First-principles data

Mg3Y2Zr (P4/mmm, #123) by mBEEF → formation energy -0.05 eV per atom
η-Ti3N2 (R-3m) by PET-OMat-S (machine-learned potential) → formation energy -1.52 eV per atom
Sc3Pd2Al3Si (P-62m, #189) by TM → formation energy -0.71 eV per atom
Ba2NiGe (R3m, #160) by r2SCAN+rVV10 → formation energy -0.39 eV per atom
PdPtNi2Te8 (C2/m) by r2SCAN+D3(BJ) → formation energy -0.31 eV per atom
Zr2TiCu (P4/mmm) by AM05 → formation energy -0.07 eV per atom
La2IrTe (R-3m, #166) by r²SCAN → formation energy -1.35 eV per atom
Sn6STe5 (P-3m1) by r2SCAN+rVV10+SOC → formation energy -0.29 eV per atom
BaHfAs2O8 (C2/m, #12) by LDA (remark: doubtful: it includes the strain energy of another functional's geometry) → formation energy -2.44 eV per atom
Zr2VW (R-3m) by rev-vdW-DF2 (remark: doubtful: it includes the strain energy of another functional's geometry) → formation energy 0.18 eV per atom
ZrMo3CN (Imm2, #44) by rev-vdW-DF2 (remark: doubtful: it includes the strain energy of another functional's geometry) → formation energy -0.46 eV per atom
MgYRh4 (F-43m, #216) by TM → formation energy -0.46 eV per atom